Computed values

amorphous In-Ga-Zn oxide (In:Ga:Zn = 2:1:1), O atom (neighbours Zn at 1.96 Å (which has 4 O), Zn at 1.99 Å (4 O), In at 2.15 Å (6 O), In at 2.16 Å (6 O)), defect-free, quenched sample 4, rearranged to a lower form, 1 eV broadening, energy scale calibrated to ZnO's measured peak | LAK with a full core hole on r2SCAN geometries (remark: not checked against measurements; a learned potential made the glass) | O K-edge σ_abs at peak 1 of 4: 0.90 Mb | σ_peak (O K-edge, 2nd of 4 peaks): 0.89 Mb | maximum cross-section of the 3rd of 4 peaks in the O K-edge absorption spectrum: 0.77 Mb | O K-edge NEXAFS peak height (absolute cross section, 4th of 4 peaks): 0.34 Mb
amorphous In-Ga-Zn oxide (In:Ga:Zn = 1:3:6), O atom (neighbours Ga at 1.90 Å (which has 3 O), Ga at 1.90 Å (4 O), Zn at 2.01 Å (4 O); 2.37 Å from the defect) at an O vacancy (charge 0; the missing O was bonded to 1 Ga and 3 Zn; nearest metals Zn at 2.1 Å, Zn at 2.1 Å, Zn at 2.5 Å, Ga at 2.6 Å and Ga at 3.1 Å), 1 eV broadening, energy scale calibrated to ZnO's measured peak | r2SCAN with a full core hole (remark: not checked against measurements; a learned potential made the glass) | O K-edge σ_abs at peak 1 of 2: 1.22 Mb | σ_peak (O K-edge, 2nd of 2 peaks): 0.47 Mb
amorphous InGaZnO4 of low density (4.75 g/cm³), O atom (neighbours In at 2.08 Å (which has 4 O), In at 2.10 Å (5 O), In at 2.23 Å (5 O), In at 2.56 Å (6 O)), defect-free, quenched sample 1, 1 eV broadening, energy scale calibrated to ZnO's measured peak | r2SCAN with half a core hole (remark: not checked against measurements; a learned potential made the glass) | O K-edge σ_abs at peak 1 of 3: 1.27 Mb | σ_peak (O K-edge, 2nd of 3 peaks): 0.65 Mb | maximum cross-section of the 3rd of 3 peaks in the O K-edge absorption spectrum: 0.73 Mb
amorphous In-Ga-Zn oxide (In:Ga:Zn = 3:1:1), O atom (of a hydroxyl; neighbours Zn at 2.12 Å (which has 4 O), In at 2.22 Å (6 O), In at 2.23 Å (5 O); H at 0.975 Å; 0.97 Å from the defect) at interstitial H (charge +1; as a hydroxyl; nearest metals In at 2.5 Å, Zn at 2.6 Å, In at 2.8 Å, In at 2.8 Å and Zn at 2.8 Å), 1 eV broadening, energy scale calibrated to ZnO's measured peak | LAK with a full core hole on r2SCAN geometries (remark: not checked against measurements; a learned potential made the glass; includes a lasting rearrangement of the glass) | O K-edge σ_abs at peak 1 of 3: 1.29 Mb | σ_peak (O K-edge, 2nd of 3 peaks): 0.79 Mb | maximum cross-section of the 3rd of 3 peaks in the O K-edge absorption spectrum: 0.85 Mb
amorphous form of Ga2O3, O atom (of a hydroxyl; neighbours Ga at 1.87 Å (which has 4 O), Ga at 1.95 Å (5 O); H at 1.002 Å; 1.0 Å from the defect) at interstitial H (charge +1; as a hydroxyl; nearest metals Ga at 2.4 Å, Ga at 2.4 Å, Ga at 2.7 Å, Ga at 2.7 Å and Ga at 2.7 Å), convolved with a 1 eV broadening function, energies calibrated on the observed peak of ZnO | r2SCAN with half a core hole (remark: not checked against measurements; a learned potential made the glass) | O K-edge σ_abs at peak 1 of 2: 0.89 Mb | σ_peak (O K-edge, 2nd of 2 peaks): 1.61 Mb
amorphous In-Zn oxide (In:Zn = 1:3), O atom (neighbours Zn at 1.91 Å (which has 3 O), Zn at 2.00 Å (4 O), Zn at 2.01 Å (4 O), In at 2.14 Å (5 O); 3.08 Å from the defect) at an O vacancy (charge +2; the missing O was bonded to 2 In and 2 Zn; nearest metals In at 2.2 Å, Zn at 2.5 Å, Zn at 2.5 Å, In at 2.7 Å and In at 3.2 Å), 1 eV broadening, energy scale calibrated to ZnO's measured peak | r2SCAN with a full core hole (remark: not checked against measurements; a learned potential made the glass) | O K-edge σ_abs at peak 1 of 2: 1.08 Mb | σ_peak (O K-edge, 2nd of 2 peaks): 0.62 Mb
amorphous In-Ga-Zn-O (In:Ga:Zn = 1:3:2), O atom (neighbours Ga at 1.81 Å (which has 3 O), Ga at 1.90 Å (4 O), Zn at 2.09 Å (4 O); 2.7 Å from the defect) at an O vacancy (charge +2; the missing O was bonded to 2 Ga and 1 Zn; nearest metals Ga at 2.3 Å, Zn at 2.7 Å, Ga at 3.2 Å, Ga at 3.4 Å and Zn at 3.5 Å), convolved with a 1 eV broadening function, energies calibrated on the observed peak of ZnO | r2SCAN with half a core hole (remark: not checked against measurements; a learned potential made the glass) | O K-edge σ_abs at peak 1 of 2: 1.21 Mb | σ_peak (O K-edge, 2nd of 2 peaks): 0.44 Mb
amorphous indium gallium oxide with an atomic In:Ga ratio of 3:1, O atom (neighbours In at 2.03 Å (which has 5 O), In at 2.10 Å (6 O), In at 2.10 Å (6 O)), pristine, quenched model 4, 1 eV broadening, energies calibrated against the measured ZnO peak | r2SCAN with a full core hole (remark: not checked against measurements; a learned potential made the glass) | O K-edge σ_abs at peak 1 of 2: 0.81 Mb | σ_peak (O K-edge, 2nd of 2 peaks): 0.96 Mb
amorphous In-Ga-Zn-O (In:Ga:Zn = 1:1:4), O atom (neighbours Ga at 1.82 Å (which has 4 O), Zn at 1.95 Å (4 O), In at 2.16 Å (5 O)), pristine, quenched model 3, 1 eV broadening, energies calibrated against the measured ZnO peak | LAK with a full core hole on r2SCAN geometries (remark: not checked against measurements; a learned potential made the glass) | O K-edge σ_abs at peak 1 of 4: 0.79 Mb | σ_peak (O K-edge, 2nd of 4 peaks): 1.14 Mb | maximum cross-section of the 3rd of 4 peaks in the O K-edge absorption spectrum: 0.46 Mb | O K-edge NEXAFS peak height (absolute cross section, 4th of 4 peaks): 0.39 Mb
amorphous In-Ga-Zn oxide (In:Ga:Zn = 1:2:1), O atom (neighbours Ga at 1.93 Å (which has 4 O), Ga at 2.09 Å (6 O), In at 2.14 Å (6 O), In at 2.33 Å (6 O)), defect-free, quenched sample 3, 1 eV broadening, energy scale calibrated to ZnO's measured peak | r2SCAN with a full core hole (remark: not checked against measurements; a learned potential made the glass) | O K-edge σ_abs at peak 1 of 2: 1.19 Mb | σ_peak (O K-edge, 2nd of 2 peaks): 0.92 Mb
amorphous indium gallium oxide with an atomic In:Ga ratio of 1:1, O atom (neighbours Ga at 1.86 Å (which has 4 O), In at 2.23 Å (6 O), In at 2.31 Å (5 O), In at 2.31 Å (6 O)), pristine, quenched model 3, 1 eV broadening, energies calibrated against the measured ZnO peak | r2SCAN with a full core hole (remark: not checked against measurements; a learned potential made the glass) | O K-edge σ_abs at peak 1 of 3: 1.06 Mb | σ_peak (O K-edge, 2nd of 3 peaks): 0.94 Mb | maximum cross-section of the 3rd of 3 peaks in the O K-edge absorption spectrum: 0.54 Mb